Calculated properties

RuRhFe2P4 (Pm); MACE-MPA-0 (machine-learned potential); bulk modulus B 189 GPa
Ba2SrCl6 (P-62m); vdW-DF3-opt2; bulk modulus B 41 GPa
Pt2Fe5Pd3 (P2/m); SevenNet-l3i5 (machine-learned potential); bulk modulus B 162 GPa
Ca2Zr2N5 (P4/mmm), at the lattice parameters of Ba2Zr2N5; r2SCAN; bulk modulus B 64 GPa
Cu5PdNi2 (I4/mmm); EAM (force field); bulk modulus B 123 GPa
C11b HfPd2; PBEsol; bulk modulus B 181 GPa
Ti2Co7 (Fmmm); r2SCAN (remark: doubtful); bulk modulus B 178 GPa
Ti2Cu2Co2ZnAl (P-4m2); r2SCAN; bulk modulus B 171 GPa
Cu5Pd (P4/mmm); PET-OMat-S (machine-learned potential); bulk modulus B 147 GPa
ScAg5As (P4/mmm); r2SCAN; bulk modulus B 87 GPa
Mn2FePb3 (Cmmm); r2SCAN (remark: doubtful); bulk modulus B 55 GPa
Ni3Ag (Pmm2); PBEsol; bulk modulus B 183 GPa
LaCoAs (I41md); r2SCAN (remark: doubtful: a missing or small moment may come from starting with too little spin, or none); bulk modulus B 107 GPa
BeCdSe2 (I-42d); SOGGA; bulk modulus B 66 GPa
ScPtAg2 (P4/mmm); r2SCAN; bulk modulus B 124 GPa
copper cadmium tin selenide (Ama2); PET-OMAD-S (machine-learned potential); bulk modulus B 56 GPa
RbTl2TaSe4 (I-42m); r2SCAN; bulk modulus B 19 GPa
ordered Mg0.25Zn0.75Po (P-43m); r2SCAN; bulk modulus B 39 GPa
Gd6Cu2ZnAg3 (I4mm); SevenNet-l3i5 (machine-learned potential); bulk modulus B 63 GPa
TiPt3Ag2 (Cmmm); PBEsol; bulk modulus B 204 GPa
Ta2MoPt (P4/mmm); MACE-MPA-0 (machine-learned potential); bulk modulus B 239 GPa
MnFe6Co (P4/mmm); SevenNet-l3i5 (machine-learned potential); bulk modulus B 126 GPa
Ga4N2PSb (Amm2); PET-MAD-S 1.6 (machine-learned potential); bulk modulus B 96 GPa
HfZr4In (Cmmm); PBEsol; bulk modulus B 104 GPa